Task: estimate the HSE06 result for CrB-type zirconium monosilicide (remark: without LO-TO splitting).
Answer: maximum zone-center phonon frequency (no LO-TO splitting) 403 cm-1

Task: estimate the PBEsol result for Pt2Si in I4/mmm (+5.4% shear strain between [110] and [001]) (remark: without LO-TO splitting).
Answer: maximum zone-center phonon frequency (no LO-TO splitting) 369 cm-1